Computed values

We ran PBEsol on random substitution of rhodium by ruthenium in rhodium metal (Fm-3m, #225) (5.8 defects per 100 lattice sites) and found that its closest Ru···Ru contact is 2.61 Å, its d_min(Ru–Rh) is 2.63 Å and its closest Rh···Rh contact is 2.63 Å.

We ran r²SCAN on thallium-doped 4H-SiC (P6_3mc) containing 1.3×10²¹ cm⁻³ of substitutional Tl_C (2.78% of that sublattice) (periodic neutral impurity centers of 3m symmetry, hexagonal site with a first shell of 4 Si, pristine r2SCAN lattice vectors, non-SOC calculation) (remark: not checked against measurements; another form is close in energy, and other methods may prefer it) and found that its thallium character of the conduction band edge is 7.1 % and its exchange splitting of the conduction band minimum (minority minus majority spin) is 0.017 eV.

When the H3O⁺-promoted hydrolysis of the Si–N bond of the Si3N4 model cluster Si(OH)3-NHSiH3 in water (6 additional explicit H₂O, etchant at 1 mol L⁻¹, associative reaction path) is calculated with LC-ωPBE-D3(BJ)/SMD//B3LYP-D4 (remark: this method missed its lab check), the ΔGRC relative to isolated reactants (T = 25 °C) is 17.3 kJ/mol, the activation free energy from the separated reactants to the first transition state (Si–O bond formation) at 25 °C is 41.2 kJ/mol, the relative Gibbs energy of the intermediate adduct (25 °C, separated reactants taken as zero) is 17.8 kJ/mol, the ΔG(separated reactants → TS2) for Si–N bond cleavage with transfer of hydrogen at 25 °C is 37.7 kJ/mol and the free energy of the product complex with respect to the isolated reactants at 25 °C is -35.9 kJ/mol.

When the etch step (*Ge)(*GeH)2Ge(OCH3) + HF(g) → (*Ge)(*GeH)GeF(OCH3) + *GeH2 (HF breaking the Ge-Ge chain bond) on H-Ge(110) surface with each top Ge atom singly terminated (supercell cross-section 1.36 nm²) is calculated with HSE06-D3(BJ)//r2SCAN+rVV10 (remark: r2SCAN+rVV10 missed its lab check on barriers), the ΔE‡ relative to the adsorbed reactants is 2.37 eV, the transition state energy ETS referenced to the free reactants is 1.91 eV and the energy barrier for the reverse reaction is 1.20 eV.

When gaseous TaO(OH) (name: hydroxooxotantalum) is calculated with r2SCAN-D4//ωB97X-D3(BJ) (remark: not checked against measurements; lacks much of the ion's spin-orbit lowering), the adiabatic electron affinity (AEA) is 1.14 eV.

When In on Zn's site next to a vacancy of Zn in wurtzite ZnO (P63mc) (in its lowest form at each charge) is calculated with HSE06 (remark: not checked against measurements), the ΔE^f (q = -1, EF = Ev, hydrostatic, ΔV/V0 = -1.5%) is 64 meV, the ΔE^f (q = -1, EF = Ev, hydrostatic, ΔV/V0 = +1.5%) is -89 meV, the change in defect formation energy at -2% biaxial strain in the (001) plane for charge state -1, with the Fermi level at the VBM is 196 meV, the change in defect formation energy at +2% biaxial strain in the (001) plane for charge state -1, with the Fermi level at the VBM is -316 meV, the change in defect formation energy at -1% strain under uniaxial stress along [100] for charge state -1, most favorable orientation, Fermi level at the VBM is 15 meV and the change in defect formation energy at +1% strain under uniaxial stress along [100] for charge state -1, most favorable orientation, Fermi level at the VBM is -56 meV.

We ran r²SCAN on Mo on the Si site at the (101) twin boundary in MnP-type NiSi (solute coverage 0.99 atoms/nm²) (remark: a lower structure may exist) and found that its minimum Mo-Ni distance is 2.39 Å, its minimum Mo-Si distance is 2.74 Å, its q_Bader(Mo solute) is 0.81 e and its segregation-induced normal expansion of the grain boundary, relative to the undecorated boundary is 0.02 Å.

When an O atom (bonded to 2 Ga and 1 Zn at 1.81 to 2.00 Å) in amorphous gallium zinc oxide with an atomic Ga:Zn ratio of 2:1 (quenched sample no. 6, free of defects) is calculated with r²SCAN (remark: such values missed their lab check; a learned potential made the glass), the ¹⁷O quadrupolar coupling constant C_Q is 4.74 MHz and the asymmetry parameter η of the electric field gradient tensor is 0.89.

When a Nb_{Si} center in zinc-blende Si0.5Ge0.5 (F-43m, #216) (ordered alloy, charge -1, total spin 1, pseudo-Td) is calculated with r2SCAN on HSE06 geometries, the total spin-up minus spin-down population of the Ge atoms is 0.23 electrons, the total spin-up minus spin-down population of the Nb atoms is 1.51 electrons and the total spin-up minus spin-down population of the Si atoms is 0.26 electrons.

We ran HSE06 on r2SCAN geometries on heavily lead-doped AlN (P63mc, 2.78% of the aluminum replaced, 1.3×10²¹ dopant atoms/cm³) (non-SOC calculation, ordered array of neutral impurities, host at its undoped r2SCAN lattice constants) (remark: not checked against measurements) and found that its mean energy of the majority-spin Pb p level in the conduction band (above the valence band edge) is 6.26 eV, its bottom of the majority-spin Pb p level in the conduction band (above the valence band edge) is 6.13 eV, its top of the majority-spin Pb p level in the conduction band (above the valence band edge) is 6.35 eV, its filling of the majority-spin Pb p level in the conduction band is 0.0 % and its share on Pb of the majority-spin Pb p level in the conduction band is 33 %.

When B on Ga's site next to Zn on Ga's site in wurtzite GaN (P63mc) (charge -1, atom: B with 4 N at 1.59 to 1.70 Å, part of the defect) is calculated with HSE06 ΔSCF on r2SCAN geometries (remark: such values missed their lab check, which had only other elements), the B 1s core-level shift with respect to B_Ga in the 0 charge state is -0.52 eV.

We ran HSE06 on r2SCAN geometries on an O atom (bonded to 3 In; 2.92 Å from the defect) at an O vacancy holding one H (charge +1; as H on metal; the missing O was bonded to 4 In; nearest metals In at 2.0 Å, In at 2.2 Å, In at 2.2 Å, In at 2.3 Å and Ga at 3.3 Å) in amorphous InGaZnO_x (In/Ga/Zn molar ratio 3/2/1) (remark: such values missed their lab check; a learned potential made the glass; the sign means little, as η is near 1) and found that its ¹⁷O quadrupolar coupling constant C_Q is 5.61 MHz.

When the dissociation of Ru(CH2C(CH)CH2)(CO)3* into Ru(CO)3* and CH2C(CH)CH2* on Al/Ru-terminated RuAl(110) is calculated with harmonic transition-state theory on rev-vdW-DF2 (remark: this method missed its lab check on barriers; the barrier may be far too high, as the path may not begin at the reactant's lowest pose), the log10 of the reverse reaction rate per site in s⁻¹ at unit coverages and 300 °C is 9.2.

We ran r²SCAN on an O atom (bonded to 1 In and 2 Ga; to 1 In, 2 Ga and 1 Zn without the defect; 3.23 Å from the defect) at interstitial H (charge -1; as H on metal; nearest metals In at 1.8 Å, In at 2.3 Å, Ga at 2.4 Å, Ga at 2.7 Å and Ga at 3.1 Å) in amorphous In-Ga-Zn oxide (In:Ga:Zn = 1:3:2) (remark: not checked against measurements; a learned potential made the glass; usually not the lowest form at this charge; includes a lasting rearrangement of the glass; without the cell's charged background, about 0.2 eV higher per unit of positive charge; with the core hole its sign may differ) and found that its O 1s binding energy shift in the initial-state approximation, relative to the O mean in the pristine film is -0.06 eV and its initial-state O 1s core-level binding energy shift relative to the same atom in the defect-free structure is -0.35 eV.

We ran ωB97M-V/SMD//B3LYP-D4 on the intermediate in the aqueous cleavage of the Ge-Ge bond of GeH(OH)2-GeH3 (a cluster model of germanium) by F⁻ with NH4⁺ (3 further explicit waters, etchant at 1 mol/L, its parts already together, direct path with no adduct; at this point: with the bond broken and a new group on the center) and found that its IAO partial charge of the central Ge is 1.55 e, its leaving-germanium IAO charge is -0.38 e and its Wiberg bond order (WBO) of the new germanium–fluorine bond is 0.61.

We ran RPBE on tetragonal MoSi2(110) ∥ wurtzite AlN(000-1) (N-terminated) coincidence interface with Sb on an Si site (A = 0.71 nm² per solute, coincidence lattice of 4:9 surface meshes, azimuthal rotation 0.1°, AlN strained by -2.8% and -3.1%) (remark: the same calculation in r2SCAN missed its lab check; an idealized interface, with no sites tried inside the AlN; may depend strongly on the coverage; the conductor would break within itself first; the fracture surfaces are metastable; includes a transfer of charge that parted faces wouldn't have) and found that its Δ(2γ_int) per solute atom in the Rice-Wang model, solute on the AlN fracture surface (negative = embrittling) is -4.25 eV.